Simulation summary

compound, symmetry, system, functional, remark, result
PbSe, -, "(001) slab, film thickness ~9 Å", DFT-PBEsol, -, calculated minimum direct band gap 0.680 eV
ZrNbC2, "R-3m, #166", "substitutional Sc impurity at the Zr site, dopant: Sc, 14.3%", DFT-r2SCAN, -, DOS within ~0.4 eV of EF 0.285 states/eV per atom
HfSi4C5, "Imm2, #44", -, PBEsol0, -, calculated energy band gap 2.3 eV
L10 PdPt, "P4/mmm, #123", -, PET-OMat-S (machine-learned potential), -, V/N 15 Å3/atom
Hf3ZrS4Te4, "Cm, #8", -, PBE+D3(BJ), -, "volumetric mass density 6.848 g/cm^3; ⟨dNN⟩ 2.647 Å; a-axis lattice constant 26.22 Å; unit cell dimension b 3.720 Å; cell length c 6.475 Å; ∠(a, c) of the conventional cell 103.6 deg"
TiVCN, "P4/mmm, #123", -, PET-MAD-S 1.6 (machine-learned potential), -, formation enthalpy -1.2 eV per atom
chalcopyrite LiInTe2, "I-42d, #122", "neutral Li-site vacancy, 32-atom cell, chemical potentials of the pure elements", DFT (LDA), doubtful: it includes the strain energy of another functional's geometry, formation energy 2.9 eV
AlCu, -, "(11-20) film, about 8 Å thick", DFT-PBEsol, -, a-axis lattice constant 4.040 Å; unit cell dimension b 4.768 Å; ⟨dNN⟩ 2.479 Å; vertical distance between the top and bottom atoms 7.033 Å
CoNiSi4, "P4/mmm, #123", "(101)-oriented surface, 9.2 Å thick layer", DFT (LDA), -, E_surf 1.6 J m⁻²
diamond-cubic Ge, Fd-3m, "(001) surface, 5.8 Å film, hydrogen-capped", rSCAN, -, ionization potential (IP) 5.4 eV
NbVCO, "R3m, #160", -, MACE-MPA-0 (machine-learned potential), doubtful: it relaxed to a cell whose proportions differ from the given one's by over 8%, elastic stiffness constant C11 234.4 GPa; elastic stiffness constant C12 94.66 GPa; elastic stiffness constant C13 25.12 GPa; elastic stiffness constant C33 116.4 GPa; elastic stiffness constant C44 -41.19 GPa
AlGaB4N6, Pm, "neutral N vacancy (site 3 of 6), 24-atom cell", DFT-PBEsol, -, total spin magnetic moment of the cell 1 Bohr magnetons; largest atomic spin magnetic moment 0.163 Bohr magnetons
Sn7S2Se5, "C2/m, #12", -, DFT-PBEsol, -, formation enthalpy -0.4 eV per atom
TiSi, "Cmmm, #65", "(100)-oriented surface, 9.0 Å thick layer", DFT (LDA), doubtful: it includes the strain energy of another functional's geometry, E_surf 2.0 J m⁻²
WMoC2, "Imm2, #44", "(100)-oriented surface, 4.4 Å thick layer", PET-OMAD-S (machine-learned potential), -, E_surf 3.8 J m⁻²
Sn2GeSi, "P3m1, #156", "(11-20)-oriented surface, hydrogen-terminated film, 4.3 Å thick", DFT-PBE, -, electron affinity χ 3.1 eV